Simulation summary

compound; symmetry; method; result
Tc3Rb2Se6; #15; r²SCAN+rVV10; "b-axis hole effective mass 0.66 m_e; hole effective mass at 2° from the normal to the ab plane 4.2 m_e; mh* (2° from a) 30 m_e"
CoS6F2; #2; r²SCAN+rVV10; "m*h (9° off [1−11]) 2.1 m_e; hole mass 31° off the bc-plane normal 3.0 m_e; m*h (15° off [011]) 6.3 m_e"